DFT results

Compound; Symmetry; System; Functional; Remark; Result
Ru₂CoNi; P6̄m2; neutral nickel-on-ruthenium antisite (Ni_{Ru}), supercell of 36 atoms; PBEsol+DMFT; -; "largest screened d-shell local moment in the paramagnetic phase 0.564 μB; instantaneous d-shell moment (maximum over sites) 1.612 μB"
Y₂Co₅Ni₅; Pmmm; platinum incorporated on the cobalt sublattice (Pt_{Co}) (next to 3 Co and 5 Ni), 1 of 10 replaced; PBEsol+DMFT; -; "largest screened d-shell local moment in the paramagnetic phase 0.768 μB; instantaneous d-shell moment (maximum over sites) 1.587 μB"
CoRh2S4; Fd-3m; -; PBEsol+DMFT; -; "largest screened d-shell local moment in the paramagnetic phase 0.513 μB; instantaneous d-shell moment (maximum over sites) 1.568 μB; quasiparticle mass enhancement 1.368"
TlMnCl₃(010); Pnma; 3.8 Å thin film; PBEsol+DMFT; -; "largest screened d-shell local moment in the paramagnetic phase 4.855 μB; instantaneous d-shell moment (maximum over sites) 4.869 μB"
HfMoO₄; Cmmm; neutral hafnium vacancy defect (Vac_{Hf}), supercell of 24 atoms; PBEsol+DMFT; -; "largest screened d-shell local moment in the paramagnetic phase 0.951 μB; instantaneous d-shell moment (maximum over sites) 1.679 μB"
Sr₂Mn₃As₂O₂; C2/m; antimony incorporated on the arsenic sublattice (Sb_{As}), 1 of 8 replaced; PBEsol+DMFT; -; "largest screened d-shell local moment in the paramagnetic phase 4.637 μB; instantaneous d-shell moment (maximum over sites) 4.674 μB"
MnZn₂N₃; Cmc2₁; -; PBEsol+DMFT; not the ground state; "largest screened d-shell local moment in the paramagnetic phase 1.742 μB; instantaneous d-shell moment (maximum over sites) 2.346 μB"
ScTiO; P4/nmm; -; PBEsol+DMFT; -; "largest screened d-shell local moment in the paramagnetic phase 0.216 μB; instantaneous d-shell moment (maximum over sites) 1.650 μB"
HfSe₃; P2₁/m; chromium incorporated on the hafnium sublattice (Cr_{Hf}), 1 of 8 replaced; PBEsol+DMFT; -; "largest screened d-shell local moment in the paramagnetic phase 2.589 μB; instantaneous d-shell moment (maximum over sites) 2.964 μB"
IrCo₄Ni₃(112̄0); P3m1; 3.8 Å thin film; PBEsol+DMFT; -; "largest screened d-shell local moment in the paramagnetic phase 1.633 μB; instantaneous d-shell moment (maximum over sites) 1.889 μB; quasiparticle mass enhancement 3.830"
CrHfCN; P4/mmm; phosphorus incorporated on the carbon sublattice (P_{C}), 1 of 8 replaced; PBEsol+DMFT; -; "largest screened d-shell local moment in the paramagnetic phase 2.819 μB; instantaneous d-shell moment (maximum over sites) 3.113 μB"
ScMnPt₂; P4/mmm; neutral scandium vacancy defect (Vac_{Sc}), supercell of 32 atoms; PBEsol+DMFT; -; "largest screened d-shell local moment in the paramagnetic phase 3.901 μB; instantaneous d-shell moment (maximum over sites) 4.001 μB"
TiMo2CrC4; Pmm2; -; PBEsol+DMFT; -; "largest screened d-shell local moment in the paramagnetic phase 0.182 μB; instantaneous d-shell moment (maximum over sites) 1.844 μB; quasiparticle mass enhancement 1.130"
TiPd4; I4/m; -; PBEsol+DMFT; -; "largest screened d-shell local moment in the paramagnetic phase 0.288 μB; instantaneous d-shell moment (maximum over sites) 1.600 μB; quasiparticle mass enhancement 1.185"
TaRhCo₄; F4̄3m; -; PBEsol+DMFT; -; "largest screened d-shell local moment in the paramagnetic phase 0.588 μB; instantaneous d-shell moment (maximum over sites) 1.547 μB"
MoPt₇N₁₆; P1̄; dopants far apart; PBEsol+DMFT; -; "largest screened d-shell local moment in the paramagnetic phase 1.941 μB; instantaneous d-shell moment (maximum over sites) 2.364 μB"